B4Np (space group P4/mbm), (1 1 0) face, Np2B2-terminated, with B beneath by r²SCAN → E_vac − E_F 2.67 eV
Cl2Tl (space group I4_1/a), (1 0 1) face, TlCl-terminated, with Cl beneath, from the bulk band edges by HSE → electron affinity 4.27 eV
Cd3ZnSe4 (space group P-43m), neutral Zn vacancy, Zn-rich by r2SCAN+rVV10 → energy of formation 3.82 eV
InO3Sc (space group R-3), native Sc interstitial by HSE (remark: further charges may be stable) → trap level E_t − E_v (3+/2+) 3.99 eV, trap depth E_c − E_t (3+/2+) 0.88 eV, trap level E_t − E_v (2+/+) 4.60 eV, trap depth E_c − E_t (2+/+) 0.27 eV
scheelite-type O4ScV (space group I4_1/a), neutral Sc vacancy, Sc-rich regime by r²SCAN → energy of formation 13.92 eV
Sr2TiO(PO4)2 (space group Cc), Sr vacancy, site 4a at -0.0 0.04 -0.0, in the growth that favours it most by r2SCAN with HSE06 band edges → defect formation energy at mid-gap 1.93 eV
Mg5Rh6Y (space group Cmmm), (0 0 1) face, terminated by a half layer of YMg2, with 3 Rh beneath by r²SCAN → direction-averaged surface stress (tensile positive) 1.8 N/m
Cu2CdSnTe0.4S3.6 (space group I-42m), random mixed crystal by r2SCAN+rVV10 → average first-neighbour Cu–Te interatomic distance 2.57 angstrom, average first-neighbour Cu–S interatomic distance 2.30 angstrom, average first-neighbour Cd–Te interatomic distance 2.77 angstrom, average first-neighbour Cd–S interatomic distance 2.54 angstrom, average first-neighbour Sn–Te interatomic distance 2.71 angstrom, average first-neighbour Sn–S interatomic distance 2.44 angstrom
RbZr2(PO4)3 (space group R-3c), Sc on Zr's site by r2SCAN with HSE06 band edges (remark: further charges may be stable) → zero-phonon line energy E_ZPL for capture of an electron by the defect with charge 0 4.79 eV, lattice relaxation energy for electron capture by the 0 charge state 1.51 eV, mean phonon energy of the q → q − 1 electron-capture transition with q = 0 83 meV, lower bound on the Huang–Rhys factor S for electron capture in charge state 0 18.2, classical activation energy for non-radiative electron capture by a centre of charge 0 1.78 eV, PL peak position for radiative electron capture by the 0 charge state 3.28 eV
O6ThTi2 (space group C2/c), (3 1 -1) face, terminated by 2 O, with O beneath by r²SCAN → surface energy per unit area 0.98 J/m²
AuLuSi (space group P-6m2), (0001) face, Lu-terminated, with Au beneath and, on the other side, Au-terminated, with Si beneath by r²SCAN → mean specific surface energy 1.42 J/m², average isotropic surface stress (positive = tensile) -0.4 N/m
orthorhombic SiS2 (space group Ibam), S vacancy by DD-RSH-CAM → trap level E_t − E_v (2+/+) 0.23 eV, trap depth E_c − E_t (2+/+) 4.68 eV, trap level E_t − E_v (+/0) 0.59 eV, trap depth E_c − E_t (+/0) 4.32 eV, trap level E_t − E_v (0/-) 4.24 eV, trap depth E_c − E_t (0/-) 0.67 eV